Computed values

We ran HSE06 on model 2 of an O vacancy with added 2 F near the a-SiO$_{2}$/a-InGaZnO$_{4}$ interface (0.5 Å from interface 2 on the amorphous InGaZnO$_{4}$ side) (remark: one site in one model) and found that its total spin magnetic moment (q = 0) is 0.00 μ_B.

When gaseous Fe(C4H6)(CO)3⁺ (cation of: (butadiene)tricarbonyliron) is calculated with ωB97M-V//ωB97X-D3(BJ), the spin multiplicity of the lowest electronic state is 2.

We ran HSE06-D3(BJ)//r²SCAN+rVV10 on the reaction O-H* + Ru(dmpd)2 → O-Ru(dmpd)* + Hdmpd (Ru(dmpd)2 = bis(2,4-dimethylpentadienyl)ruthenium) at a full inhibitor layer of bis(dimethylamino)dimethylsilane (bound by SiMe2(NMe2)2 + H* → SiC4H12N* + C2H7N; 0.7 per nm²) on methylated amorphous SiO$_{2}$ as a model for SiOCH, with 2.8 Si–CH$_{3}$ nm⁻² and 1.4 OH nm⁻² (1.45 nm² supercell) (remark: not checked against measurements; one patch of a glass that a learned potential made; the slab may have a lower form) and found that its E(adsorbed products) − E(separated reactants) is 1.97 eV and its net reaction energy with reactants and products at infinite separation is 1.44 eV.

When the second intermediate in the aqueous cleavage of the Si-N bond of Si(NH2)3-N(SiH3)2 (a cluster model of silicon nitride) by water (helped by H2PO4⁻) (3 further explicit waters, etchant at 1 mol/L, associative path; at this point: adduct) is calculated with B3LYP-D4/C-PCM, the Si–N_LG distance (LG: leaving group) is 1.776 Å, the interatomic distance between Si and O in the new bond is 1.745 Å and the angle between the newly formed bond and the leaving-group bond is 99 degrees.

We ran r2SCAN on Ru interstitial in a-LaAlO$_{3}$ (q = +2, cell-to-cell mean) (remark: not checked against measurements; a learned potential made the glass; a lower path may be missing) and found that its ΔE‡ for 10 Å migration from the lowest-energy site is 3.38 eV.

We ran r2SCAN on chlorine substituting for oxygen in amorphous indium gallium zinc oxide (In:Ga:Zn = 2:2:1) (n-type limit (E$_{F}$ at the CBM), chemical potentials set by ½Cl$_{2}$ and ½O$_{2}$, original first shell of the O site: Zn at 1.91 Å, In at 2.14, 2.18 and 2.25 Å) (remark: a learned potential made the glass; not checked against measurements; one site in one model; in a larger cell the conduction band may take its electrons) and found that its E$_{f}$ (q = -1) is 3.64 eV.

When a surface Ru atom (bonded to 6 Al and 4 Ru, and to C and S of the adsorbate; 0.2 Å above the adsorbate-free surface's top heavy atom) beside reacted thiophene (rearranged) on bare RuAl(110) (coverage 1.00 per nm²) is calculated with r²SCAN ΔSCF on r²SCAN+rVV10 geometries (remark: its lab check passed, but had no case like this; other products may be lower), the binding energy offset of the ruthenium 3d5/2 photoemission peak from the substrate's own peak is 0.65 eV, the Ru 3d5/2 BE shift from the substrate line (initial-state part only) is 0.66 eV and the Ru 3d5/2 final-state shift vs. the substrate line is -0.01 eV.

When the reaction O-H* + Ru(EtCp)2 → O-Ru(EtCp)* + EtCpH (Ru(EtCp)2 = bis(ethylcyclopentadienyl)ruthenium) at a full inhibitor layer of ethanol (bound by EtOH + OH* → C2H5O* + H2O; 5.4 per nm²), less one molecule per cell, on a-Al$_{2}$O$_{3}$ slab with 7.2 surface OH per nm² (1.11 nm² supercell) is calculated with HSE06-D3(BJ)//r²SCAN+rVV10 (remark: not checked against measurements; one patch of a glass that a learned potential made; the slab has a lower form), the E(adsorbed products) − E(separated reactants) is 1.70 eV and the net reaction energy with reactants and products at infinite separation is 2.20 eV.